DFT results

* Bi₄Na₅Se₉ (space group C2/m): r2SCAN+rVV10 formation energy per atom -0.84 eV per atom
* HfBCl (space group P3̄m1): r2SCAN+rVV10 magnetization M 0.00 μ_B/atom
* NaTi2O4 (space group P1): r2SCAN (remark: the magnetic order is undecided) maximum local magnetic moment 0.39 Bohr magnetons, magnetic polarization J 0.14 T, min(E_non-FM) − E_FM 0.0 meV per magnetic atom
* CoO (space group C2/m): r2SCAN+U maximum local magnetic moment 2.58 Bohr magnetons, min(E_non-FM) − E_FM -56 meV per magnetic atom [experiment: CoO (rock salt, Fm-3m): ordered moment = 3.8 μB (for Co)]